At the LDA on r2SCAN+rVV10 geometries level, a short-circuited TiN(111)/Hf0.5Zr0.5O2(001)/TiN(111) capacitor with a polar Pca2_1 film and N-terminated electrodes (8 cation planes thick, ordered alloy, rock-salt TiN strained to fit the film, abrupt single-domain model, polarization counted from cubic fluorite, with 1/2 O added and 1/2 H added for each outermost cation at its top interface, polarized toward the top interface) (remark: not checked against measurements; an electrode reconstructed; an electrode reconstructed in the reference capacitor; includes any change in the interface's reconstruction) shows a ΔE (stoichiometric to hydroxylated interface, O2 and H2 references, 0 K, uncorrected) of -2.91 eV per OH added. According to PBEsol with a finer k-mesh on r2SCAN+rVV10 geometries, a short-circuited RuO2(100)/Hf0.5Zr0.5O2(001)/RuO2(100) capacitor with a polar Pca2_1 film and O-terminated electrodes (8 cation planes thick, ordered alloy, rutile RuO2 strained to fit the film, abrupt single-domain model, polarization counted from cubic fluorite, with 1/2 O added and 1/2 H added for each outermost cation at its top interface, polarized away from the top interface) (remark: not checked against measurements; an energy is sensitive to spin; the film became distorted at an interface; the reference film became distorted at an interface; includes any change in the interface's reconstruction) has a ΔE (stoichiometric to hydroxylated interface, O2 and H2 references, 0 K, uncorrected) of -0.84 eV per OH added.